Al diffusion along the Σ5 twist grain boundary on the (001) plane of fcc Rh / r2SCAN (remark: this method missed its lab check) / vacancy-mediated migration barrier of substitutional Al on Rh sites along [310], as an Al–vacancy pair 0.66 eV / vacancy-mediated migration barrier of substitutional Al on Rh sites along [-130], as an Al–vacancy pair 0.68 eV / Al interstitial/interstitialcy migration energy, [310] direction 0.69 eV / Al interstitial/interstitialcy migration energy, [-130] direction 0.70 eV
amorphous mixed oxide of indium, gallium and zinc in the atomic proportions 3:1:1, O atom (bonded to 3 In and 1 Zn; 3.44 Å from the defect) at an O vacancy with one H 3.9 Å away (charge -1; as H on metal; the missing O was bonded to 2 In and 1 Zn; the metals nearest to the vacant site are Ga at 1.1 Å, Zn at 1.8 Å, Zn at 2.0 Å, In at 3.3 Å and Zn at 3.4 Å) / r2SCAN (remark: such values missed their lab check; a learned potential made the glass; it may ionize in a larger cell; metals trap two of the electrons, and in HSE06 such forms are almost never as stable as charge +1) / C_Q(¹⁷O) -1.80 MHz / asymmetry parameter of the nuclear quadrupole interaction 0.47
Cu2O (Pn-3m), interstitial H, net spin 0 μB at charge +1 and 1 μB at charge 0, in a metastable form at charge 0 / DD-r2SCAN (remark: one vibration describes it poorly; such values missed their lab check) / Huang–Rhys S of the final charge state +1 after a vertical transition at the geometry of charge state 0 39 / effective phonon energy ħΩ in charge state +1, along the +1/0 configuration coordinate 15 meV / effective phonon energy ħΩ in charge state 0, along the +1/0 configuration coordinate 12 meV / emission bandwidth at 0 K for hole capture by a center of charge 0 0.14 eV
4H-SiC (P63mc), pair made of substitutional vanadium on the silicon site and the silicon vacancy, on the hexagonal site of Si and the quasi-cubic site of Si, net spin 2 μB at charge -1 and 1 μB at charge -2 / DD-r2SCAN + one-dimensional multiphonon theory with HSE06 coupling (remark: the spin is unsure; a lower electronic state was found; from an extrapolated curve; such values missed their lab check badly, and real capture can be far faster) / direct multiphonon electron capture cross-section at 300 K, charge state -1 1.9e-19 cm²
bare zinc-blende ZnS(110), O atom (bonded to C, and to Zn of the surface; accepting an H bond from O) of intact adsorbed acetylacetone (enol), coverage 0.82 per nm² / PBEsol ΔSCF on r2SCAN+rVV10 geometries (remark: its lab check passed, but had no case like this; less sure, as electrons probably drifted into a level that the hole pulls down) / O 1s core-level binding energy (CLBE, from the surface's pre-adsorption vacuum level, aligned to one measured peak) 537.74 eV
In-As bond oxidation in an aqueous medium with H2O2 as the oxidizing agent (InAs represented by an In(OH)2(H2O)-AsH2 cluster), 1 further explicit water, etchant at 1 mol/L, a second alternative to the lowest path found, multistep oxidation / ωB97M-V/C-PCM//B3LYP-D4 (remark: this method missed its lab check; probably too high, as this functional overestimates saddles with a long O-O bond; the metal has fewer neighbors than in many solids, so may react far more easily than its film; the metal may hold too few waters; ωB97M-V's barriers on metals are below measured ones) / Gibbs energy of activation at 25 °C taken as the largest increase from the reactants or any preceding minimum 130.7 kJ mol⁻¹
Sb on Si's site near the interface of SiO2 on Si0.75Ge0.25(001) strained to Si, 1.7 Å into the amorphous SiO2 from interface 1, at a site bonded to 4 O / r2SCAN (remark: one site in one model; includes a wider rearrangement of the stack; the same calculation in HSE06 missed its lab check) / effective correlation energy U_eff at charge state 0 0.63 eV
zircon-type HfSiO4, Sc_Hf, charge +1, spin 1, about C1 symmetry, nucleus: O with 1 Si at 1.65 Å and 2 Hf at 2.18 to 2.28 Å, 4.39 Å from the atom with the most spin / HSE06 (remark: a lower, rearranged state exists) / smallest-magnitude principal value of the ¹⁷O hyperfine tensor 0.96 MHz / intermediate-magnitude principal value of the ¹⁷O hyperfine tensor 1.42 MHz / principal component of A(¹⁷O) with the largest absolute value -58.8 MHz / core spin-polarisation contribution to A_iso(¹⁷O) 16.8 MHz
excess La atom in non-crystalline TaC, relaxed from the largest voids, mean over sites / r2SCAN (remark: this method missed its lab check; a learned potential made the glass; an estimate, as the glass settled further at some sites; some hops end in hardly any well; the glass settled further at some sites; other atoms move most in some hops; some hops don't start from their lowest state; single hops understate the barrier to diffusion) / E_sol at the saddle point of the easiest hop, referenced to bulk La 2.14 eV
SiBrI2* → SiBrI* + I* on the Mo/Si-terminated (110) surface of tetragonal MoSi2 / r2SCAN+rVV10//rev-vdW-DF2 (remark: not checked against measurements) / ΔEr (each adsorbed species calculated separately) -0.17 eV
the reaction Ru(acac)2(CO)2* → Ru(acac)(CO)2* + acac* on Ru(10-15) precovered with 5.9 NH per nm², 1.69 nm² cell, acac: acetylacetonate / rev-vdW-DF2 (remark: this method missed its lab check on clean surfaces' barriers; the layer rearranges into a higher form than its reference, and a lower one may exist; the search may have missed a lower arrangement of the layer; the clean surface was searched harder than the layer; DFT didn't follow the whole path; the clean surface's value is doubtful; it binds differently on the clean surface) / change in transition-state energy from the clean surface, with both energies relative to the gas 2.80 eV
InGaZnO4 (P2/m), nearest-neighbor Ga_Zn–V_In pair, with its cations ordered, on the In site with 6 O neighbours at a mean 2.19 Å, net spin 1 μB at charge +1 and 2 μB at charge 0, in a metastable form at charge +1 / HSE06 (remark: may be a broken-symmetry spin state; one charge is never the lowest (negative U); the same atoms are lower as another defect; the carrier's state changes on the way, so the curve is extrapolated; the carrier changes its orbital on the way; from an extrapolated curve; such barriers missed their lab check, and real ones can be far lower) / ΔEb for electron capture, q = +1 (classical, from potential energy curves along the configuration coordinate) 0.28 eV / Marcus electron-capture barrier, q = +1 0.38 eV
A-type La2O3, Ni_La, net spin 4 μB at charge +1 and 3 μB at charge 0 / r2SCAN (remark: the same atoms are lower as another defect; the host also self-traps holes; such energies were too low in their lab check) / vertical optical ionization energy, hole to the valence band, initial charge state +1 0.88 eV
unsupported (101) nanosheet comprising 6 cationic layers of t-ZrO2 (P42/nmc), indexed on a 3.6 × 3.6 × 5.2 Å cell, with 2 H2O taken up on each face, doped with 1 La for Zr and 1 interstitial H per 45 Å² cell, dopants in the outermost cation layer / r2SCAN on r2SCAN+rVV10 geometries (remark: the same calculation in r2SCAN+rVV10 missed its lab check; includes a lasting rearrangement of the host) / energy of segregation from the slab's innermost layers (negative when energetically favourable) -1.596 eV per La
transition state 2 for Hf-N bond breaking by aqueous HF in the oxidized Hf-nitride surface model cluster Hf(OH)3-NH2, 3 further explicit waters, etchant at 1 mol/L, a path on which the metal first binds the new group; at this point: Hf-N breaks / ωB97M-V/SMD//B3LYP-D4 / WBI of the Hf–N bond to the leaving group 0.13
monoclinic HfO2 (P21/c), nearest-neighbor Sn_Hf–Sr_Hf pair, charge -1, spin 1/2, about C1 symmetry / DD-PBE0 on HSE06 geometries (remark: this charge is never the stable one) / integrated spin density summed over all Hf sites -0.02 electrons / integrated spin density summed over all O sites 1.01 electrons / integrated spin density summed over all Sn sites -0.01 electrons / integrated spin density summed over all Sr sites 0.01 electrons
polar orthorhombic Hf0.5Zr0.5O2 (space group 29) with cation-site Ba at 3.12% and compensating O vacancies on 1.56% of the O sublattice, clamped to the polar phase's (001) plane at 0% biaxial strain, in its own lowest orientation, one quasi-random Zr16Hf15BaO63 cell / HSE06 on r2SCAN+rVV10 geometries (remark: not checked against measurements) / shift of the highest occupied level from its position in the polar Pca2_1 film, using anion alignment 0.00 eV / conduction-band offset relative to the polar Pca21 film (anion-aligned) 0.00 eV
hydroxylated anatase TiO2(001), with 4.7 terminal OH per nm², surface O atom (bonded to Ti, and to Zr of the adsorbate; 0.5 Å below the adsorbate-free surface's top heavy atom) beside the adsorbed product of the step O-H* + ZrCl4 → O-ZrCl3* + HCl, coverage 0.78 per nm² / PBEsol ΔSCF on r2SCAN+rVV10 geometries (remark: its lab check passed, but had no case like this; the real surface's full reconstruction is left out; the product may have lower forms) / O 1s core-level binding energy (CLBE, from the surface's pre-adsorption vacuum level, aligned to one measured peak) 535.80 eV / O 1s core-level shift with respect to the substrate line 0.12 eV
alpha-Al2O3 (R-3c), Si on Al's site next to Zn on Al's site, charge +1, C1 symmetry / r2SCAN / average distance between the defect Si atom and 3 neighboring O atoms 1.756 Å / net integrated spin magnetization 1 μ_B
diamond-cubic Ge, nearest-neighbor N_Ge–F_i pair, at the measured lattice, charge 0, C1 but nearly Cs symmetry / PBEsol (remark: the structure may be metastable in r2SCAN) / ⟨d(N–Ge)⟩ (defect N, 3 neighbors, 64-site cell, 1 k-point) 1.949 Å / length of the F–Ge bond at the defect center in a supercell of 64 lattice sites with single-k-point sampling 1.805 Å
amorphous In-Zn oxide (In:Zn = 5:1), O atom (bonded to 2 In and 1 Zn; 3.21 Å from the defect) at an O vacancy holding one H (charge +1; as H on metal; the missing O was bonded to 4 In; nearest metals In at 2.0 Å, In at 2.3 Å, In at 2.5 Å, In at 2.9 Å and Zn at 3.4 Å) / r2SCAN (remark: such values missed their lab check; a learned potential made the glass) / C_Q(¹⁷O) 2.47 MHz / asymmetry parameter of the nuclear quadrupole interaction 0.86
silicon (100)-(2×1) with a single chlorine on each dimer atom, etch step (*Ge)SiCl3 + *Si-Cl → *Ge-*Si + SiCl4(g), where the two that stay were already bonded before the step (SiCl4 leaving, with a neighbour's Cl; once the site has reacted with 2 Cl2; Ge in place of two of the site's Si neighbours), 1.18 nm² cell / HSE06-D3(BJ)//r2SCAN+rVV10 (remark: r2SCAN+rVV10 missed its lab check on barriers; includes the strain of a crowded layer) / kinetic barrier 0.46 eV / reverse barrier height referenced to the adsorbed products 1.15 eV / overall barrier including desorption (largest rise from any state to a later one) 0.46 eV
surface reaction CH3CNCH2_ads → CH3CNCH_ads + H_ads on CoSi2(110), Co/Si termination / harmonic transition-state theory on rev-vdW-DF2 (remark: this method missed its lab check on barriers) / lg(k_fwd/s⁻¹) at 200 °C 5.0 / lg(k_fwd/s⁻¹) at 300 °C 6.4 / lg(k_fwd/s⁻¹) at 400 °C 7.4 / 300 °C reverse rate constant per site at unit coverages, log10(k/s⁻¹) 8.9
α-cristobalite SiO2(101) slab with 4.9 single Si–OH groups per square nanometer of surface, reaction O-Si(NMe2)3* + H2O → O-Si(NMe2)2(OH)* + HNMe2 (co-reactant's ligand exchange; following O-H* + Si(NMe2)4 → O-Si(NMe2)3* + HNMe2; the grafted Si is bonded to one O of the surface), 1.63 nm² cell / r2SCAN+rVV10 / Δμ⊥ per cell after the step vs. the surface before it (positive outward, any gas product removed) -0.27 e Å